Computed values

Q: What does GGA-PBEsol give for Ba2GeTe3 (P-3m1)?
A: The average electron effective mass is 0.22 m_0.

Task: estimate the r²SCAN+rVV10 result for YLuSi2O7 (C2/m) (-1.5% biaxial strain in the (100) plane, other dimensions held).
Answer: average electron effective mass 0.51 m_0